Relaxed structures from a DFT study of C on Si's site near the interface of SiO2 on the polar faces of 4H-SiC (model 3)

They can include metastable forms and reference structures, such as a clean host or a free molecule. Learned potentials proposed many of the starting structures, and made any amorphous part.

A periodic cell (C183H16O124Si237, charge -2), relaxed in HSE06:
560
Lattice="10.6704 11.089 0 -11.524 11.089 0 -0.2774 0.1456 26.3739" pbc="T T T"
C 3.258 7.457 0.612
C -7.856 7.558 0.587
C 3.679 15.612 0.608
C 4.075 4.445 0.65
C 5.495 9.626 0.701
C -5.648 9.688 0.69
C -3.504 11.895 0.677
C 7.601 11.865 0.706
C 4.596 12.618 0.714
C -1.404 14.112 0.742
C -4.405 14.861 0.705
C 6.701 14.859 0.688
C -0.972 3.006 0.75
C 1.152 5.153 0.765
C -1.814 5.965 0.804
C -4.804 6.73 0.767
C 6.289 6.697 0.788
C 0.321 8.149 0.805
C -2.609 8.982 0.824
C 8.499 9.002 0.843
C 2.4 10.405 0.839
C -0.401 11.141 0.756
C -6.508 12.64 0.757
C 1.52 13.277 0.753
C 0.714 16.327 0.75
C -2.243 17.07 0.802
C -0.12 19.281 0.794
C -8.844 10.62 0.915
C -11.326 11.213 0.875
C -9.572 13.11 0.978
Si 3.281 13.852 1.235
Si -1.294 1.26 1.285
Si 0.778 3.367 1.331
Si -2.242 4.23 1.325
Si 2.844 5.705 1.287
Si 4.993 7.929 1.322
Si -6.11 7.973 1.296
Si -6.982 10.948 1.331
Si 4.183 10.878 1.283
Si -1.764 12.36 1.282
Si -4.81 13.129 1.333
Si 6.317 13.112 1.319
Si -7.913 13.774 1.311
Si 0.292 14.6 1.341
Si -2.691 15.346 1.331
Si -5.715 16.053 1.329
Si 5.416 16.082 1.302
Si 2.419 16.873 1.262
Si -0.104 6.411 1.374
Si -3.08 7.205 1.357
Si 2.019 8.645 1.377
Si -0.881 9.435 1.411
Si -3.953 10.2 1.361
Si 7.159 10.184 1.398
Si -0.547 17.571 1.365
Si -3.512 18.31 1.359
Si 1.548 19.852 1.357
Si -1.288 20.581 1.424
Si 1.191 11.633 1.625
C -9.907 11.686 1.554
C -2.254 4.24 3.224
C 2.874 5.726 3.198
C -3.091 7.219 3.24
C 4.996 7.938 3.219
C -6.099 7.954 3.196
C -3.939 10.17 3.239
C -6.929 10.9 3.226
C 4.158 10.89 3.204
C -9.914 11.634 3.156
C -1.799 12.37 3.206
C 9.288 12.368 3.211
C -4.794 13.118 3.221
C 6.29 13.117 3.212
C -7.77 13.865 3.237
C 3.287 13.859 3.166
C 0.314 14.596 3.234
C -2.675 15.334 3.226
C -5.672 16.07 3.22
C 5.422 16.078 3.195
C 2.448 16.836 3.175
C -3.518 18.31 3.247
C 1.604 19.772 3.247
C 0.724 3.512 3.255
C -0.107 6.456 3.261
C 2.031 8.665 3.268
C -0.927 9.428 3.289
C 7.147 10.165 3.269
C -0.533 17.558 3.252
C -1.364 20.516 3.298
C 1.18 11.636 3.416
Si 0.331 1.779 3.836
Si 2.445 3.988 3.832
Si -3.527 5.475 3.834
Si 4.571 6.211 3.843
Si -4.384 8.44 3.842
Si -8.223 12.145 3.833
Si -3.089 13.605 3.841
Si 8.011 13.599 3.834
Si 5.004 14.351 3.815
Si 2.026 15.103 3.82
Si -3.958 16.572 3.842
Si 4.149 17.317 3.822
Si -0.538 4.727 3.864
Si 1.602 6.938 3.873
Si -1.376 7.694 3.876
Si 6.711 8.435 3.857
Si -7.368 9.184 3.851
Si 3.734 9.17 3.864
Si -10.333 9.934 3.876
Si 0.762 9.886 3.943
Si -2.225 10.656 3.868
Si 8.87 10.66 3.871
Si -5.231 11.398 3.853
Si 5.864 11.393 3.853
Si 2.912 12.142 3.881
Si -0.121 12.889 3.904
Si -6.089 14.347 3.85
Si -0.965 15.837 3.857
Si 1.174 18.056 3.854
Si -1.806 18.796 3.878
C 0.329 1.774 5.748
C 2.456 4.007 5.742
C -3.527 5.479 5.734
C 4.581 6.217 5.742
C -4.382 8.434 5.739
C -7.363 9.176 5.749
C -5.227 11.39 5.747
C 5.865 11.388 5.748
C -8.222 12.13 5.743
C -3.086 13.605 5.742
C 8.006 13.605 5.738
C -6.075 14.349 5.748
C 5.01 14.351 5.718
C 2.031 15.098 5.728
C -3.95 16.568 5.742
C 4.154 17.312 5.723
C -0.535 4.744 5.764
C 1.605 6.954 5.769
C -1.382 7.698 5.77
C 6.714 8.429 5.753
C 3.733 9.177 5.762
C -10.338 9.923 5.778
C 0.756 9.905 5.819
C 8.859 10.65 5.766
C -2.233 10.651 5.763
C 2.898 12.14 5.771
C -0.109 12.882 5.786
C -0.954 15.835 5.754
C 1.179 18.051 5.753
C -1.809 18.788 5.772
Si 6.295 13.116 6.343
Si -7.791 13.859 6.349
Si 5.433 16.078 6.34
Si 0.753 3.506 6.361
Si -2.238 4.246 6.352
Si 2.881 5.72 6.374
Si -0.101 6.464 6.385
Si -3.095 7.204 6.358
Si -6.09 7.943 6.359
Si 5.008 7.937 6.372
Si 2.036 8.67 6.407
Si -0.958 9.417 6.406
Si -3.947 10.154 6.365
Si 7.152 10.152 6.366
Si -6.94 10.902 6.36
Si 4.167 10.897 6.381
Si -9.919 11.645 6.388
Si 1.181 11.646 6.399
Si -1.813 12.377 6.379
Si 9.293 12.375 6.359
Si -4.8 13.115 6.354
Si 3.311 13.869 6.361
Si 0.329 14.61 6.377
Si -2.662 15.338 6.354
Si -5.66 16.075 6.356
Si 2.455 16.82 6.362
Si -0.525 17.562 6.379
Si -3.519 18.294 6.366
Si 1.605 19.774 6.383
Si -1.378 20.514 6.388
C -2.23 4.25 8.236
C -3.086 7.205 8.245
C 9.292 12.372 8.245
C -4.8 13.108 8.238
C 6.291 13.111 8.229
C -7.793 13.859 8.242
C 3.305 13.865 8.246
C -2.652 15.34 8.238
C -5.661 16.078 8.243
C 5.432 16.077 8.23
C 0.758 3.51 8.262
C 2.88 5.726 8.268
C -0.092 6.478 8.278
C -6.09 7.937 8.252
C 5.007 7.936 8.264
C 2.034 8.677 8.3
C -0.953 9.421 8.3
C -3.941 10.142 8.255
C 7.155 10.143 8.257
C -6.939 10.896 8.251
C 4.16 10.894 8.265
C -9.921 11.645 8.289
C 1.178 11.645 8.296
C -1.807 12.37 8.257
C 0.335 14.605 8.27
C 2.453 16.818 8.257
C -0.517 17.568 8.274
C -3.511 18.295 8.252
C 1.604 19.77 8.282
C -1.377 20.513 8.289
Si -3.943 3.755 8.825
Si 7.584 11.874 8.849
Si -4.367 14.844 8.831
Si 2.039 2.283 8.905
Si -0.951 3.003 8.861
Si 4.15 4.487 8.878
Si 1.178 5.236 8.901
Si -1.799 5.98 8.871
Si -4.791 6.715 8.855
Si 6.308 6.716 8.865
Si 3.305 7.438 8.919
Si 0.329 8.197 8.94
Si -2.655 8.916 8.912
Si -5.656 9.661 8.87
Si 5.444 9.66 8.881
Si -8.642 10.406 8.902
Si 2.458 10.403 8.914
Si -0.534 11.148 8.925
Si 10.562 11.15 8.916
Si -3.515 11.871 8.857
Si -6.523 12.626 8.86
Si 4.576 12.628 8.864
Si 1.614 13.374 8.912
Si -1.377 14.094 8.867
Si 3.723 15.582 8.877
Si 0.753 16.332 8.903
Si -2.224 17.072 8.874
Si 2.876 18.533 8.906
Si -0.098 19.29 8.932
Si -3.078 20.008 8.909
C -0.949 2.993 10.743
C -3.936 3.756 10.689
C -4.78 6.717 10.733
C -3.519 11.858 10.728
C 7.577 11.86 10.724
C -6.531 12.624 10.747
C 4.566 12.626 10.749
C -1.374 14.082 10.748
C -4.36 14.845 10.695
C -5.205 17.807 10.742
C -0.115 0.067 10.831
C 4.144 4.489 10.774
C 1.175 5.242 10.804
C -1.778 5.985 10.756
C 3.298 7.434 10.831
C -2.641 8.905 10.826
C -5.655 9.651 10.758
C 5.443 9.652 10.768
C -8.642 10.407 10.8
C 2.457 10.409 10.811
C -0.54 11.156 10.837
C -9.479 13.379 10.817
C 1.619 13.38 10.822
C 3.717 15.58 10.772
C 0.749 16.333 10.805
C -2.204 17.075 10.76
C 2.87 18.525 10.82
C -3.067 19.996 10.827
C 0.337 8.212 10.862
C -0.09 19.302 10.857
Si -2.216 4.248 11.293
Si -5.223 4.987 11.288
Si -4.802 13.11 11.269
Si 6.296 13.111 11.268
Si -2.642 15.338 11.3
Si -5.65 16.076 11.292
Si 0.738 3.517 11.398
Si -3.074 7.159 11.421
Si -6.075 7.92 11.374
Si 5.024 7.921 11.383
Si -3.943 10.139 11.373
Si 7.156 10.142 11.378
Si -6.926 10.892 11.378
Si 4.175 10.895 11.388
Si -9.918 11.651 11.423
Si 1.181 11.651 11.432
Si -1.857 12.384 11.418
Si 9.24 12.384 11.414
Si 0.312 14.609 11.402
Si -3.499 18.25 11.425
Si 2.871 5.703 11.466
Si -0.086 6.48 11.453
Si -9.047 8.7 11.48
Si 2.05 8.7 11.488
Si -0.948 9.44 11.506
Si -7.764 13.869 11.456
Si 3.335 13.871 11.46
Si 2.445 16.794 11.463
Si -0.512 17.571 11.454
Si -1.374 20.531 11.504
C -2.186 4.26 13.114
C -5.238 4.991 13.102
C -4.807 13.088 13.079
C 6.291 13.089 13.078
C -2.613 15.349 13.122
C -5.667 16.081 13.107
C -6.066 7.882 13.249
C -3.955 10.112 13.248
C 0.709 3.525 13.279
C -3.067 7.109 13.345
C 5.03 7.885 13.257
C 7.144 10.115 13.255
C -6.904 10.885 13.264
C 4.198 10.891 13.275
C -9.915 11.684 13.307
C 1.182 11.686 13.316
C -1.913 12.396 13.344
C 9.184 12.396 13.341
C 0.283 14.615 13.283
C 2.865 5.681 13.428
C -0.059 6.494 13.374
C -9.012 8.728 13.419
C 2.085 8.73 13.425
C -7.727 13.876 13.437
C 3.372 13.876 13.442
C 2.44 16.77 13.423
C -0.485 17.584 13.376
C -3.493 18.2 13.351
C -0.94 9.467 13.468
C -1.366 20.557 13.466
Si 0.24 1.802 13.824
Si -2.813 2.662 13.838
Si -4.353 8.353 13.821
Si 6.744 8.355 13.829
Si -5.198 11.425 13.758
Si 5.908 11.431 13.774
Si -0.187 12.892 13.829
Si -3.242 13.75 13.841
Si 4.21 17.228 13.847
Si -0.583 4.767 13.876
Si -3.558 5.268 13.857
Si 4.634 6.142 13.852
Si -8.162 12.118 13.902
Si 2.937 12.118 13.914
Si -5.874 14.395 13.869
Si 5.227 14.396 13.869
Si -1.009 15.858 13.883
Si -3.987 16.358 13.862
Si 2.389 3.918 14.026
Si 1.652 7.004 14.03
Si -1.382 7.688 13.999
Si -7.236 9.162 13.95
Si 3.862 9.167 13.956
Si -2.319 10.666 13.983
Si 8.781 10.668 13.989
Si 1.964 15.008 14.027
Si 1.229 18.091 14.026
Si -1.807 18.78 14.001
Si -10.286 10.001 14.053
Si 0.809 10.002 14.06
C -3.93 3.737 15.08
C -4.362 14.824 15.083
O 0.093 1.87 15.435
O -4.378 8.245 15.445
O -5.071 11.643 15.374
O 6.058 11.671 15.389
O -0.336 12.965 15.441
O -0.893 4.838 15.505
O 4.859 5.933 15.462
H -1.405 7.658 15.48
O 6.715 8.248 15.453
O -8.1 11.937 15.524
O 2.996 11.93 15.537
O -1.311 15.931 15.517
O 4.437 17.012 15.456
H -1.826 18.751 15.483
O -6.854 9.128 15.581
O 4.242 9.146 15.584
O -2.639 10.678 15.617
O 8.47 10.681 15.624
O 2.047 3.637 15.657
O 1.771 7.207 15.667
O -10.078 10.253 15.698
O 1.014 10.254 15.706
O 1.625 14.728 15.658
O 1.36 18.287 15.663
H -3.926 3.729 16.164
H -4.36 14.817 16.168
Si -3.986 11.095 16.437
Si 1.01 2.652 16.501
Si -5.531 8.723 16.472
Si 5.564 8.742 16.476
Si 7.133 11.109 16.462
Si 0.589 13.743 16.504
Si -9.122 11.265 16.579
Si 1.97 11.261 16.593
Si -0.586 4.888 17.092
Si 4.717 6.043 17.058
Si -0.995 15.98 17.102
Si 4.31 17.104 17.055
Si 1.864 6.761 17.222
Si 1.461 17.846 17.218
O -4.789 9.934 17.255
O 6.31 9.947 17.257
O -9.819 12.543 17.315
O 1.277 12.545 17.322
O -0.002 3.431 17.489
O 0.599 5.864 17.48
O 3.183 5.884 17.472
O -5.848 7.501 17.48
O 5.226 7.527 17.483
O 7.529 12.249 17.512
O -3.616 12.275 17.454
O -0.417 14.521 17.5
O 0.193 16.953 17.486
O 2.774 16.962 17.474
O -8.366 10.542 17.793
O 2.701 10.539 17.824
O -6.017 15.942 17.787
O 5.096 15.898 17.765
O -1.767 5.503 18.017
O -2.165 16.578 18.048
O 1.822 7.843 18.419
O 1.421 18.938 18.405
Si -3.915 12.746 18.949
Si 7.24 12.71 19.022
O 6.655 14.226 19.012
O -4.473 14.26 18.983
Si 5.335 15.142 19.18
Si -5.778 15.192 19.199
O -0.574 7.619 19.447
Si -8.491 10.535 19.409
Si 2.58 10.524 19.442
O -0.986 18.74 19.407
Si -1.471 6.249 19.459
Si -1.898 17.386 19.46
O 4.073 14.223 19.609
O -7.031 14.269 19.638
Si 0.923 8.195 19.737
O 6.136 11.745 19.722
O -4.994 11.772 19.672
Si 0.508 19.312 19.709
O -9.91 9.83 19.814
O -2.521 12.663 19.766
O -7.237 9.619 19.895
O 3.824 9.602 19.922
O 1.161 9.809 19.851
O 8.617 12.616 19.857
O -3.359 17.84 19.943
O -2.921 6.679 20.007
O -8.431 12.032 20.034
O 2.644 12.018 20.084
O -5.106 5.201 20.287
O -5.493 16.315 20.316
O -0.71 5.13 20.351
O -1.17 16.321 20.446
O -5.216 7.847 20.516
O 5.86 7.871 20.497
Si -4.326 6.523 20.778
Si -7.671 13.271 20.759
Si 3.45 13.258 20.767
Si -4.734 17.672 20.765
Si -6.305 8.932 21.027
Si 4.77 8.932 21.053
O 0.958 18.713 21.15
O 1.384 7.591 21.175
Si -5.239 11.691 21.284
Si 5.891 11.677 21.339
Si -2.452 12.736 21.375
Si 8.708 12.678 21.487
O -5.488 10.156 21.724
O -6.493 12.622 21.664
O 4.627 12.63 21.677
O -8.602 14.13 21.742
O 2.525 14.161 21.736
O -1.666 3.138 21.842
Si -0.756 4.452 21.826
O 5.557 10.153 21.766
O -2.025 14.211 21.805
Si -1.176 15.572 21.879
O -7.279 8.155 22.038
O -1.427 11.663 21.995
O -3.919 12.337 21.958
O 7.206 12.3 22.015
O 2.819 5.667 22.122
O 3.814 8.112 22.051
O 9.795 11.698 22.111
O 2.391 16.81 22.09
Si 2.486 7.24 22.318
O -4.361 17.496 22.323
Si 2.052 18.384 22.298
O 0.699 4.166 22.418
O -4.016 6.304 22.352
O 0.296 15.261 22.436
Si 2.288 4.223 22.641
Si 1.898 15.362 22.616
O -1.469 5.56 22.751
O -1.929 16.512 22.927
O -2.302 9.553 23.283
O 8.599 9.838 23.266
Si -2.868 5.926 23.42
Si -1.606 11.005 23.455
Si -3.288 17.157 23.475
Si 9.726 11.14 23.682
O 1.596 18.71 23.846
O 2.03 7.557 23.874
O -0.139 11.048 24.126
O 2.676 4.127 24.22
O 2.308 15.297 24.196
O -2.806 18.471 24.241
O 0.266 1.268 24.325
O -2.565 7.213 24.326
Si -3.058 8.715 24.445
Si 8.07 8.851 24.385
O -3.28 4.786 24.456
O 6.456 8.575 24.529
O -4.664 8.735 24.539
O -2.547 11.835 24.453
O 8.55 11.944 24.534
O 4.874 15.317 24.616
O -3.934 16.184 24.569
O -0.831 21.163 24.559
O 3.967 9.04 24.723
O -7.162 9.162 24.68
O 5.908 11.064 24.71
O -5.215 11.213 24.701
O 6.547 13.448 24.722
O -4.229 13.615 24.674
O -6.301 15.094 24.671
O 4.051 6.319 24.8
O 3.629 17.54 24.782
Si 3.175 7.667 25.079
Si -7.946 7.781 25.053
Si 3.494 15.954 25.116
Si 3.87 4.735 25.159
Si 5.398 9.615 25.211
Si -5.76 9.76 25.21
Si 7.133 12.036 25.216
Si -3.949 12.129 25.2
Si 6.324 14.935 25.207
Si -4.793 15.002 25.231
Si -10.856 11.31 25.479
Si 0.385 11.488 25.579
O 0.923 13.06 25.727
O -2.523 9.362 25.815
O 8.411 9.478 25.84
O 1.731 10.558 25.805
O -9.31 10.85 25.873
H -1.19 3.133 26.026
H 0.833 5.303 26.04
H -5.055 6.876 26.046
H 4.342 12.739 25.99
H -6.83 12.772 26.035
H -1.653 14.283 26.018
H 0.379 16.467 26.027
H -2.059 6.125 26.089
H 6.036 6.849 26.068
H 0.047 8.31 26.083
H -2.497 17.249 26.087
H -0.44 19.482 26.072
